Computed values

At the r2SCAN+SOC level, TiTaAl2 (P2/m) shows a ΔEf of -0.2 eV atom⁻¹.
At the DFT (LDA) level, VSn (P6/mmm) shows a ΔEf of -0.1 eV atom⁻¹.
According to DFT-PBEsol, AlB2-type titanium diboride has a ΔEf of -1.1 eV atom⁻¹. Experiment gives TiB2 (P6/mmm) a formation enthalpy of -323.84 kJ/mol (AlB2 type, 298 K).
According to r2SCAN+rVV10, Nb6Pt3Cu2Ni (C2/m) has a ΔEf of -0.4 eV atom⁻¹.